Simulation summary

gas-phase reaction MnCp(CO)2(OH2) → MnCp(CO)(OH2) + CO; ωB97M-V//PBE0-D3(BJ) (remark: this method missed its lab check; unsure, as CCSD(T) disagrees; a ground state's spin is unsure); bond dissociation energy at 298 K (as an enthalpy): 119.1 kJ/mol; ΔG_rxn at 298 K and 1 bar: 54 kJ/mol; ΔG_rxn at 500 K and 1 bar: 10 kJ/mol; ΔG_rxn at 700 K and 1 bar: -34 kJ/mol
the reaction RuO3(OH)* → RuO4* + H* on Ru(0001); optB88-vdW//rev-vdW-DF2 (remark: this method puts whole depositions too far uphill); ΔE of reaction with adsorbates at infinite separation: 0.12 eV
cuprite (Cu₂O), C dopant on an O site; G0W0 from r2SCAN + r2SCAN relaxation energies (remark: spin-orbit coupling matters here, and is left out; the carriers probably lie mostly on the host's atoms; not converged with the cell's size; not checked against measurements); (-1/0) acceptor level above the valence band: 0.84 eV
reaction Al(N(CH3)2)(Cp)* → Al(Cp)* + N(CH3)2* on Al-terminated θ-CuAl2(001); RPBE//rev-vdW-DF2 (remark: this method puts whole depositions too far uphill); ΔE of reaction with adsorbates at infinite separation: 0.24 eV
CHNH* dissociation to CNH* + H* at the (111) surface of rhodium; r2SCAN+rVV10//rev-vdW-DF2 (remark: not checked against measurements; the slab's lower magnetic state isn't used); ΔE of reaction with adsorbates at infinite separation: 0.01 eV
Mo4/Cu(100), most stable flat-lying geometry; r2SCAN+rVV10; minimum Mo–Mo distance within the cluster: 2.32 Å; d_min to surface Cu: 2.56 Å; net Bader charge of the cluster: 0.89 e; total Hirshfeld spin moment of the cluster: 0.0 μ_B; cluster–substrate binding energy excluding the relaxation of the detached cluster (positive = bound): 9.55 eV
monoclinic-phase (001) HfO₂ on top of a-SiO₂, Si atom (bonded to 3 O at 1.67 to 1.70 Å and 1 Hf at 2.79 Å; 1.7 Å from the defect's centre; 0.6 Å into the amorphous SiO2 from the interface) at an O vacancy (charge 0; 0.5 Å into the monoclinic HfO2 from the interface) in a stack; PBEsol ΔSCF on HSE06 geometries (remark: atoms' shifts narrowly missed their lab check; one small model of the interface; the frozen core made Si's shifts 12% too large in test molecules); Si 2p core-electron binding energy shift (ΔCEBE), zeroed at the interior average of the amorphous SiO₂ film without the defect: -1.88 eV; initial-state contribution to the Si 2p core-level shift relative to the mean line position inside defect-free amorphous SiO₂: -0.81 eV; Si 2p final-state shift, referenced to the mean peak position in the interior of the pristine amorphous SiO₂: -1.07 eV
amorphous In-Ga-O with In:Ga = 3:1, O atom (bonded to 2 In and 1 Ga; 3.47 Å from the defect) at an O vacancy (charge +2; the missing O was bonded to 2 In and 1 Ga; nearest metals In at 2.5 Å, In at 2.6 Å, Ga at 2.9 Å, Ga at 3.1 Å and In at 3.5 Å); r²SCAN (remark: such values missed their lab check; a learned potential made the glass); oxygen-17 quadrupolar coupling C_Q: 5.52 MHz; asymmetry parameter of the nuclear quadrupole interaction: 0.36
Se-doped GaN (P63mc, 2.78% of N sites substituted, 1.2×10²¹ cm⁻³), periodic charge-neutral doping, pristine r2SCAN lattice constants, SOC not included; TASK on r2SCAN geometries (remark: not checked against measurements); number of conduction electrons per impurity atom: 1
a-InGaZnO₄ (low density, 5.53 g/cc), O atom (bonded to 2 In, 1 Ga and 1 Zn at 1.90 to 2.33 Å), non-defective cell, melt-quench realization 2; HSE06 on r2SCAN geometries (remark: such values missed their lab check; a learned potential made the glass); oxygen-17 quadrupolar coupling C_Q: 2.93 MHz
polar orthorhombic Hf₀.₅Zr₀.₅O₂ with Ge substituting for 6.25% of the cations, in-plane lattice fixed to the polar phase's (111) plane at -2% biaxial strain, most stable orientation of this phase, one Hf₁₅Zr₁₅Ge₂O₆₄ special quasirandom structure; r2SCAN+rVV10; cell volume normalized per cation site: 32.69 Å^3; half the trace of the in-plane stress tensor (tensile positive): -8.3 GPa
reaction TaCp(CO)3* → Ta(CO)3* + (Cp)* on Al-terminated Al3Ta(110); optB88-vdW//rev-vdW-DF2 (remark: the same calculation in rev-vdW-DF2 missed its lab check; the path may rise further; only an estimate, as no saddle converged); intrinsic activation energy of the surface step, from the adsorbed reactant: 1.58 eV
V_O in a-In-Ga-Zn-O (In:Ga:Zn = 3:1:1), 168-atom supercell, sample 8; r2SCAN + transition-state theory (remark: a learned potential made the glass; not checked against measurements); Ea from an Arrhenius fit of the defect diffusivity over 100–400 °C, charge state +2: 1.34 eV; lg(D0 / cm² s⁻¹), charge state +2, Arrhenius fit over 100–400 °C: -2.4
gaseous YH(OEt)2, name: diethoxohydridoyttrium; ωB97M-V without VV10//ωB97X-D3(BJ) (remark: not checked against measurements); electronic contribution to the mean static polarizability: 15.6 Å^3
amorphous In-Ga-Zn oxide (In:Ga:Zn = 4:2:3), Zn atom (neighbours O at 1.99, 2.00 and 2.02 Å; H at 1.57 Å; nearest metal In at 3.06 Å; 1.57 Å from the defect) at interstitial H (charge -1; as H on metal; nearest metals Zn at 1.6 Å, In at 2.1 Å, In at 2.9 Å, In at 3.0 Å and In at 3.1 Å); HSE06 ΔSCF on r2SCAN geometries (remark: not checked against measurements; a learned potential made the glass; usually not the lowest form at this charge; without the cell's charged background, about 0.2 eV higher per unit of positive charge); Zn 2p BE shift vs. mean Zn BE of the defect-free film: 0.07 eV
α-Al2O3 in R-3c, interstitial Fe, charge +1, spin 3/2, about Ci symmetry, nucleus: Al with 6 O at 1.83 to 2.03 Å, 2.82 Å from the atom with the most spin, mean of 2 alike; DD-PBE0 on HSE06 geometries; ²⁷Al quadrupolar coupling constant: 1.95 MHz; net spin within the atom's Voronoi cell: -0.001 electrons
H-terminated Si(001)-(2×1) except at the reaction site, reaction SiHCl3(g) → SiHCl2* + Cl* (dissociative adsorption; SiHCl2 goes to the P atom and Cl to the Si atom) at the two atoms of one dimer (bare Si and bare P), 2.36 nm² surface cell; r2SCAN+rVV10 (remark: the saddle covers only part of the step); ΔZPE‡ (transition state minus adsorbed state): 0.00 eV; ZPE(TS) − ZPE(separated reactants): 0.01 eV
amorphous Si₂₈B₂₄N₅₄C₈H₁₀ cell representing SiBCN with 8 at.% H, reaction B-C + NH3 → B-NH2 + H-C of one molecule with one B-C bond, one representative bond, d(B–C) = 1.57 Å, attacked B bound to 2 N + 1 C, leaving C to 2 B + 2 Si, angles to the bond at C = 108°, 113°, 114°; PBE0-D3(BJ) on r2SCAN+rVV10 geometries (remark: the glass is a bond-switching model; this glass's gap and easiest reactions may be those of defects); calculated band gap Eg at Γ of the pristine host (no molecule present): 3.82 eV; calculated Eg(Γ) of the cell in the reactant complex: 4.50 eV; calculated gamma-point energy gap of the simulation cell at the TS geometry: 4.21 eV; calculated HOMO–LUMO gap of the product cell at Γ: 4.42 eV
InP, indium–phosphorus divacancy, ground-state structure at each charge state q; DD-r2SCAN; relaxation volume in charge state -2 with the Fermi level at the valence band maximum: -30.6 Å^3; V_rel (q = -2, EF = CBM): -58.7 Å^3; minimum dE_f/dε over defect orientations for biaxial tensile strain in the (001) plane, q = -2, EF at the VBM: 98 meV/%; biaxial strain coefficient of the defect formation energy ((001) plane, tensile positive), highest value over all orientations, charge state -2, Fermi energy at the valence-band edge: 174 meV/%; lowest slope of formation energy vs. tensile strain among defect orientations, uniaxial stress along [110], charge -2, Fermi level at the valence band maximum: 45 meV/%; formation energy change per unit tensile strain under [110] uniaxial stress, highest value over orientations, q = -2, EF at the valence band maximum: 127 meV/%
gas-phase reaction AsH2(SiMe3) → AsH2 + SiMe3; a collision-limit estimate on ωB97M-V//PBE0-D3(BJ) (remark: not checked against measurements); upper limit of log10 k∞ (k∞ in s⁻¹) at 200 °C: -13.9; upper limit of log10 k∞ (k∞ in s⁻¹) at 300 °C: -8.4; upper limit of log10 k∞ (k∞ in s⁻¹) at 400 °C: -4.5
ScBr₃ + AlCl₂ → AlBrCl₂ + ScBr₂ reaction with all species adsorbed on Al/Sc-terminated Al₃Sc(111); optB88-vdW//rev-vdW-DF2 (remark: this method puts whole depositions too far uphill); ΔE of reaction with adsorbates at infinite separation: 0.88 eV
the reaction Al(CH3)2Cl* → Al(CH3)Cl* + CH3* on Co(0001); rev-vdW-DF2 (remark: this method missed its lab check; it probably has a faster way to split; only an estimate, as no saddle converged; a reactant or product has no intact minimum); transition-state energy referenced to the vapor-phase reactant: -0.17 eV
α-quartz O₂Si in P3₂21, #154, complex of a Ga dopant on a Si site and a H interstitial defect, charge 0, atom: O with 1 H at 0.98 Å, 1 Si at 1.68 Å and 1 Ga at 1.99 Å, 1.0 Å from the defect; r²SCAN; QTAIM atomic charge of O in the ground state: -1.45 e; Δq_Bader(O) relative to the pristine bulk: 0.18 e
amorphous Ga₂O₃, O atom (bonded to 4 Ga; to 3 Ga without the defect; 2.70 Å from the defect) at an O vacancy (charge 0; the missing O was bonded to 3 Ga; nearest metals Ga at 1.2 Å, Ga at 1.9 Å, Ga at 2.5 Å, Ga at 3.3 Å and Ga at 3.4 Å); HSE06 on r2SCAN geometries (remark: such values missed their lab check; a learned potential made the glass; includes a lasting rearrangement of the glass); oxygen-17 quadrupolar coupling C_Q: -3.07 MHz